compound & symmetry & system & method & remark & total magnetic moment per atom [Bohr magnetons per atom] \\
\hline
Pt2MnMg & Pmmm & at 4.5 GPa & TASK & - & 0.00 \\
V3Hf3C5N & P4/mmm & - & PBEsol & doubtful & 0.02 \\
Mo2CaO4 & I41/amd & under uniaxial strain of +2.4% in the [100] direction & LAK & - & 0.00 \\
CrMn2Ni & P4/mmm & +1.5% uniaxial strain along [100] & LDA & doubtful & 1.14 \\
Zn4FeMn & P4/mmm & - & TM & - & 0.92 \\
RhLi3O4 & Cmmm & +1% (010) biaxial strain & r²SCAN+D3(BJ) & - & 0.00 \\
D022 Pd3V & I4/mmm & - & LDA & - & 0.00 \\
WVS3Se & P3m1 & +1.5% biaxial strain in the (0001) plane, other dimensions held & rVV10 & - & 0.14 \\